Calculated properties

1. β-CsBiS2: DD-PBE0 computed largest energy gap near the Fermi level 2.542 eV, computed ε(lowest unoccupied) − ε(highest occupied) 2.542 eV [experiment: band gap 1.43 eV (β, CsSbS2 type)]
2. ordered ZnSn0.5Si0.5N2 in Pmn21, orthorhombic, germanium-for-silicon substitution, on 1 of 4 sublattice sites: DSH computed largest energy gap near the Fermi level 2.893 eV, computed ε(lowest unoccupied) − ε(highest occupied) 2.893 eV